Calculated properties

## clean TiN(100) surface, surface Ti atom (bonded to H and 5 N; 0.1 Å above the adsorbate-free surface's top heavy atom) beside the adsorbed product of the step SiH4 → SiH3* + H*, adsorbate coverage of 0.86 per nm²
r2SCAN+rVV10 results
remark: the program warned about the relaxation's electronic state; the product may have lower forms
d_Ti-H: 1.75 Å
shortest Ti-N bond distance: 2.12 Å
maximum Ti–N bond length: 2.24 Å

## one zinc atom incorporated on the titanium sublattice of Ti₅Si₃ at 5.1 Å below the Si/Ti-terminated (0001) face
rev-vdW-DF2 results
remark: this method missed its lab check on pure metals
ΔE_sub (Zn from Zn(s), Ti to Ti(s)): 1.74 eV

## elementary step SiH₄* → SiH₃* + H* on CoSi(100) (Co/Si termination, CO precoverage 3.4 nm⁻²), 1.17 nm² surface supercell
optB88-vdW//rev-vdW-DF2 results
remark: the same calculation in rev-vdW-DF2 missed its lab check on clean surfaces' barriers; it may split as it lands
reaction barrier measured from the adsorbed reactant: 0.25 eV

## cubic O₃Y₂, vanadium atom occupying an Y lattice site, charge -1, spin 3/2, on the Y site with 6 O at a mean 2.28 Å, about S6 symmetry, nucleus: O with 3 Y at 2.22 to 2.28 Å and 1 V at 2.27 Å, 2.27 Å from the atom with the most spin, mean of 6 alike
r2SCAN on HSE06 geometries results
remark: in a test radical the isotropic part was over 25% off the all-electron value
isotropic part of the ¹⁷O hyperfine tensor: -0.54 MHz
anisotropic part b of the ¹⁷O hyperfine interaction (A∥ = a_iso + 2b): 0.67 MHz

## NO adsorbed on Si(110)-(1×1)-H with monolayer H termination of the top Si atoms, molecular adsorption, coverage 0.80 nm⁻²
ωB97M-V//r2SCAN+rVV10 results
remark: not checked against measurements; at best metastable, as a reacted form is lower in r2SCAN+rVV10
binding energy to the surface (negative if bound): -0.11 eV

## RuAl(110) with 1.0 Cl per nm² on its terrace, etch step *RuCl2 + *Cl → RuCl3(g) (the Ru is an adatom, and takes Cl from the terrace), 1.00 nm² cell
transition-state theory on r2SCAN+rVV10 results
remark: not checked against measurements; its electronic state is in doubt; r2SCAN+rVV10's magnetism here may be an artefact; the products lie above the transition state
decimal logarithm of the rate constant for surmounting the barrier (s⁻¹) at T = 25 °C: -0.3
decimal logarithm of the rate constant for surmounting the barrier (s⁻¹) at T = 250 °C: 5.4
decimal logarithm of the rate constant for surmounting the barrier (s⁻¹) at T = 600 °C: 8.5

## H₂O₂/HCl-mediated oxidation of the Ge-Ge bond of GeH₂(OH)-GeH₃ (cluster model for Ge) in water, stepwise oxidation mechanism, with 3 additional explicit waters, etchant as a preformed complex at 1 M
ωB97M-V/C-PCM//B3LYP-D4 results
remark: this method missed its lab check; the change with temperature is unreliable; probably too high, as this functional overestimates saddles with a long O-O bond; ωB97M-V's barriers for Ge and SiGe are far above those from measured etch rates
decadic logarithm of the Eyring–Polanyi rate per bond in s⁻¹ at 80 °C with the pre-formed etchant complex at 1 mol dm⁻³: -3.9

## adsorbed CHC on the Al-terminated ZrAl₃(110) slab in the D0₂₃ structure
RPBE//rev-vdW-DF2 results
remark: the same calculation in rev-vdW-DF2 missed its lab check
ΔE_form (ref. CH₄(g) and H₂(g)): 3.70 eV

## one additional Cl atom incorporated in an amorphous TiSi matrix, one supercell, lowest-energy site, neighbors Ti 2.46, Ti 2.47, Ti 2.51, Ti 2.55, Ti 2.70, Ti 2.83 Å
DFT-r2SCAN results
remark: a most stable site has a host atom moved to another place, and a lower one may have been missed; a learned potential made the glass
net Bader charge of the chlorine atom: -0.96 e
rough estimate of the partial volume of chlorine: 18.6 Å³
greatest distance moved by a host atom (one of the silicon atoms): 3.63 Å

## non-crystalline In–Ga–Zn oxide with [In]:[Ga]:[Zn] = 3:1:1, Zn atom (bonded to 4 O at 1.87 to 2.05 Å), no defects, quench #7
r2SCAN with semicore states results
remark: such values missed their lab check; a learned potential made the glass
⁶⁷Zn quadrupole coupling C_Q (eQV_zz/h): -27.8 MHz

## (101) surface of α-cristobalite SiO₂ with 4.9 Q³ silanols/nm², band of the C-C stretch of CH3 bonded to C (mixed with the rock of CH3 bonded to C; the lower in wavenumber of 2 such; 4 modes per cell) at the reacting site after the step O-H* + Hf(NEt2)4 → O-Hf(NEt2)3* + HNEt2, 1.6 nm² supercell
DFT-PBEsol results
remark: not checked against measurements; the product may have lower forms
infrared intensity I_⊥ (per cell, field perpendicular to the surface plane): 6.9 km/mol

## cluster-model (Si10, H-capped, (111)-like) corner Si(OH)-Si bond under oxidation by H₂O₂ with HCl in aqueous solution, stepwise oxidation mechanism, with 3 additional explicit waters, etchant as a preformed complex at 1 M
ωB97M-V/C-PCM//B3LYP-D4 results
remark: this method missed its lab check; the change with temperature is unreliable
decadic logarithm of the Eyring–Polanyi rate per bond in s⁻¹ at 80 °C with the pre-formed etchant complex at 1 mol dm⁻³: -6.6

## Rh(acac)(CO)2 adsorbed on Rh(111) precovered with 7.6 CO per nm², 1.57 nm² cell, acac: acetylacetonate
r2SCAN+rVV10//rev-vdW-DF2 results
remark: the same calculation in rev-vdW-DF2 missed its lab check on clean surfaces; the slab's lower magnetic state isn't used
ΔE_ads (negative for stable adsorption): -2.96 eV
coverage-induced change in adsorption energy from the clean surface (positive if weaker): 0.98 eV

## hexagonal La₂O₃, Sb atom occupying a La lattice site, overall spin moment 0 μB when the defect charge is +2, 1 μB when it is +1, metastable arrangement when it is +2
DFT-HSE06 results
remark: one charge is never the lowest (negative U); such barriers missed their lab check, and real ones can be far lower
ΔE_b for e⁻ capture (Marcus), initial charge state +2: 0.53 eV

## amorphous In-Zn oxide (In:Zn = 5:1), In atom (bonded to 5 O; 3.82 Å from the defect) at interstitial H (charge +1; as a hydroxyl; nearest metals In at 2.6 Å, In at 2.7 Å, In at 2.8 Å, In at 2.9 Å and In at 3.1 Å)
DFT-r2SCAN results
remark: such values missed their lab check, which had only other elements; a learned potential made the glass
quadrupole coupling constant C_Q of ¹¹⁵In: -180 MHz
EFG tensor asymmetry: 0.21

## gas-phase reaction Ga(C₂H₅)(OH)₂ + H₂O → Ga(OH)₃ + C₂H₆
ωB97X-D3(BJ) results
Ga–C bond distance (reacting bond, first reactant): 1.95 Å
Mayer bond order of the reacting Ga-C bond in the first reactant: 1.04
first reactant's Hirshfeld charge on gallium: 0.60 e
H–O interatomic distance for the bond undergoing reaction in the second reactant: 0.96 Å
Mayer bond order of the second reactant's reacting hydrogen–oxygen bond: 1.00

## fluorinated monoclinic HfO2(-111), with 18.3 F per nm², one impact of a neutral 25 eV Ne atom, incident along the normal, aimed at a point 0.1 Å from the highest Hf atom, on a line that passes 0.54 Å from F 1.8 Å above the top and 0.10 Å from Hf at the top, slab at 0 K
r2SCAN molecular dynamics results
remark: not checked against measurements; one trajectory, not a mean
number of lost slab bonds between the atoms that remain, after relaxing: 8
new-bond count of the slab between retained atoms, after relaxing: 8

## a-InGaO (In:Ga = 1:5), O atom (bonded to 1 In and 2 Ga; 2.87 Å from the defect) at an O vacancy (charge 0; the missing O was bonded to 3 Ga; nearest metals Ga at 1.5 Å, Ga at 1.6 Å, Ga at 2.3 Å, In at 3.5 Å and Ga at 3.7 Å)
LAK on r2SCAN geometries results
remark: such values missed their lab check; a learned potential made the glass
nuclear quadrupole coupling constant C_Q of ¹⁷O: 5.11 MHz

## amorphous Ga-Zn oxide (Ga:Zn = 2:1), Zn atom (bonded to 4 O; 3.55 Å from the defect) at interstitial H (charge -1; as a hydroxyl; nearest metals Ga at 2.4 Å, Ga at 2.6 Å, Ga at 2.9 Å, Zn at 3.0 Å and Ga at 3.1 Å)
LAK on r2SCAN geometries results
remark: such values missed their lab check; a learned potential made the glass; metals trap two of the electrons
⁶⁷Zn quadrupole coupling C_Q (eQV_zz/h): 12.7 MHz

## sapphire (Al₂O₃), Zr–Zr complex (Zr_Al–Zr_Al), charge -1, spin 1/2, about Ci symmetry, nucleus: O with 2 Al at 1.74 to 1.83 Å and 2 Zr at 2.09 to 2.12 Å, 2.09 Å from the atom with the most spin, mean of 2 alike
PBEsol on HSE06 geometries results
isotropic part of the ¹⁷O hyperfine tensor: 3.17 MHz
anisotropic part b of the ¹⁷O hyperfine interaction (A∥ = a_iso + 2b): -3.71 MHz
¹⁷O NQCC: -2.16 MHz
local spin population from Voronoi analysis: 0.047 electrons

## Si₃N₄/GaN system (polar GaN orientations), N dangling bond (backed by two Si and one Ga) (charge 0; spin moment 1 μB; 1.2 Å into the amorphous Si3N4 from the interface at the Ga face (0001) of GaN; nearest its centre are N at 0.0 Å, Si at 1.7 Å and Si at 1.8 Å) in a stack
PBEsol on HSE06 geometries results
remark: atoms' shifts narrowly missed their lab check; one small model of the interface; the carrier is trapped on other atoms nearby
initial-state shift in the 2p binding energy of one gallium atom caused by the defect centered 3.2 Å away: -0.07 eV
initial-state shift in the 2p binding energy of one silicon atom caused by the defect centered 3.3 Å away: -0.09 eV
initial-state shift in the 1s binding energy of one nitrogen atom caused by the defect centered 3.5 Å away: -0.10 eV
initial-state shift in the 2p binding energy of one gallium atom caused by the defect centered 3.6 Å away: -0.05 eV

## non-crystalline In–Ga–Zn oxide with [In]:[Ga]:[Zn] = 1:4:1, Zn atom (bonded to 4 O; 2.09 Å from the defect) at an O vacancy (charge +2; the missing O was bonded to 2 Ga and 1 Zn; nearest metals Ga at 1.9 Å, Zn at 2.1 Å, Ga at 2.6 Å, Ga at 3.4 Å and Ga at 3.4 Å)
HSE06 on r2SCAN geometries results
remark: such values missed their lab check; a learned potential made the glass; includes a lasting rearrangement of the glass
⁶⁷Zn quadrupole coupling C_Q (eQV_zz/h): -26.8 MHz

## atomic N on the Al-terminated Al3Ti(110) surface, 1.4 N atoms/nm², most stable site
rev-vdW-DF2 results
remark: this method missed its lab check on pure metals
E_ads(N) vs. NH₃(g) − 3/2 H₂(g) (exothermic if < 0): -0.55 eV

## bare (001) surface of β-Mo₂N, etch step CCl4(g) → CCl3 (on 2 Mo) + Cl (on 2 Mo), where the CCl3 is held only through its Cl, with no bond from its C to the surface (CCl4 breaking its C-Cl bond), surface unit cell of 1.44 nm²
r2SCAN+rVV10 results
remark: a far lower form of the product probably exists; r2SCAN+rVV10's magnetism here may be an artefact; the surface is metastable, as it has a lower form
zero-point contribution to the reaction energy, referenced to the separated reactants and taken to the product: -0.04 eV